Task: estimate the PBEsol+SOC result for MnIr$_2$Ga in Fm$\bar{3}$m.
Answer: density of states within about 0.2 eV of the Fermi level 0.609 states/eV per atom, largest spin moment on one atom 3.315 μB and largest orbital moment on one atom, in size 0.096 μB

Q: What does BLYP give for HfTa$_3$W$_4$ in P4/mmm (remark: doubtful: it includes the strain energy of another functional's geometry)?
A: The formation energy is -0.02 eV/atom.